cubic Ti₃W (Pm-3n) / HSE06 / V/N 16.5 Å³/atom
rhombohedral InGa₃AlP₅ (R3m) / PBEsol (remark: doubtful) / orientationally averaged electronic relative permittivity ε_r,∞ 10.34 / mean long-wavelength refractive index 3.215
cubic Na₃TeF (Pm-3m), 4 GPa / WC / theoretical energy band gap 2.59 eV
tetragonal Cs₂MgH₄ (I4/mmm), (100)-plane biaxial strain: -1.2% / r2SCAN / total energy per atom referenced to zero strain 0.639 meV atom⁻¹ / direction-averaged in-plane stress σ_ip (positive for tension) -0.451 GPa
Cr2NiPtN (P4/mmm) / HISS (remark: doubtful: the cell and its end members may not have kept one structure) / mixing enthalpy with respect to Pm-3m Ni₃PtN and Pm-3m Cr₃PtN -823.0 meV atom⁻¹
tetragonal YAgOSe (P4/nmm) / PBEsol (remark: doubtful) / orientationally averaged electronic relative permittivity ε_r,∞ 8.320 / mean long-wavelength refractive index 2.884
alpha-cristobalite silica, under biaxial strain of +2% in the (100) plane, other dimensions fixed / PBEsol / theoretical energy band gap 5.52 eV [lab value: unstrained SiO2 (amorphous): band gap 9.1 eV]
rhombohedral AuIrSe₂ (R-3m) / MGGAC / conduction-band effective mass 0.36 mₑ
monoclinic cesium nitrite (CsNO₂) (C2) / HSE06 / V/N 25.5 Å³/atom
orthorhombic ZrMo₂Si₆ (C222) / r2SCAN / unit cell dimension a 4.827 Å / lattice constant b 8.180 Å / lattice constant c 6.531 Å / volumetric mass density 5.816 g/cm³ / ⟨d_NN⟩ 2.553 Å
trigonal Sc₃Ag₂Al (P-3m1) / PBEsol / elastic stiffness coefficient c33 162.9 GPa / elastic stiffness coefficient c44 32.00 GPa / unscreened plasma energy averaged over polarisation directions 3.166 eV / bare in-plane plasma frequency ω_p,ab 3.458 eV / bare c-axis plasma frequency ω_p,c 2.484 eV / ρ_0λ averaged over transport directions 15.95 10⁻¹⁶ Ω m²
trigonal Ga₆P₅Sb (P3m1) / TPSS / theoretical energy band gap 0.00 eV
tetragonal YBiO₂I₂ (P4mm), (001)-plane biaxial strain: +2% / r2SCAN+D3(BJ) (remark: without LO-TO splitting) / highest Γ-point phonon frequency 460 cm-1
orthorhombic LaYMn₂Co₂Sb₄ (C222) / MACE-MPA-0 (machine-learned potential) (remark: doubtful: it relaxed to a cell whose proportions differ from the given one's by over 8%) / isotropic shear modulus μ (Hill approximation) 30.61 GPa / E_Hill 81.30 GPa / Hill-averaged Poisson ratio 0.328 / longitudinal sound velocity v_l (polycrystalline) 4.009 km s⁻¹ / S-wave velocity of the polycrystalline material 2.028 km s⁻¹ / θ_D from the mean sound velocity 245.2 K
monoclinic YGaN₂ (P2/m) / OFR2 / V/N 12.1 Å³/atom
tetragonal Mg₄VO₅ (I4/m) / PBEsol (remark: not the ground state) / ΔH_f -2.51 eV/atom
rhombohedral Pb₄GeSe₃Te₂ (R3m) / PET-OMat-S (machine-learned potential) / V/N 30.7 Å³/atom
MgCu2Ga (Fm-3m) / PBEsol (remark: without LO-TO splitting) / highest Γ-point phonon frequency 289 cm-1
tetragonal CaBeSi₂As₄ (I-4) / HSE06 / theoretical energy band gap 1.53 eV
tetragonal CoGa₂ (P4/mmm), (110)-plane biaxial strain: -1% / rev-vdW-DF2 / mean density of states in a window of roughly ±0.2 eV centred on E_F 0.548 states/eV per atom / mean Fermi velocity ⟨v_F⟩ 5.279 10⁵ m/s / total energy per atom referenced to zero strain 2.218 meV atom⁻¹ / direction-averaged in-plane stress σ_ip (positive for tension) -2.263 GPa
CsPbTlCl6 (P312), +2% biaxial strain in the (11-20) plane, other dimensions held / r2SCAN / total energy per atom referenced to zero strain 2.299 meV atom⁻¹ / direction-averaged in-plane stress σ_ip (positive for tension) 0.462 GPa
Cu2NiSiO4 (P2/m) / PBEsol (remark: without LO-TO splitting) / highest Γ-point phonon frequency 770 cm-1
tetragonal TiMoN₂ (I4₁/amd) / HSEsol / theoretical energy band gap 0.00 eV
monoclinic TaWSe₃S (Pm), (001)-plane biaxial strain: -1.5% / LDA / mean density of states in a window of roughly ±0.2 eV centred on E_F 0.556 states/eV per atom
cubic SrCaCu₂ (Fm-3m) / optPBE-vdW / ΔH_f -0.10 eV/atom
tetragonal CaGe₂Zn₂ (I4/mmm) / LDA / mean density of states in a window of roughly ±0.2 eV centred on E_F 0.338 states/eV per atom
tetragonal Hf₄NiGe (I422) / PBEsol / compression modulus 138 GPa
tetragonal Zn₂YSnN (P4/mmm) / HSE06 (remark: doubtful: it includes the strain energy of another functional's geometry) / ΔH_f -0.34 eV/atom
cubic HfZrNi₄ (F-43m) / r2SCAN / V/N 13.6 Å³/atom
LaYCN2O2 (P3m1) / GW (G₀W₀@PBE) / theoretical energy band gap 5.10 eV
monoclinic K₂InCoO₄ (Cm) / HSE06 / V/N 19.1 Å³/atom
triclinic AgZn₃InS₅ (P1), 3 GPa / r2SCAN / V/N 20.6 Å³/atom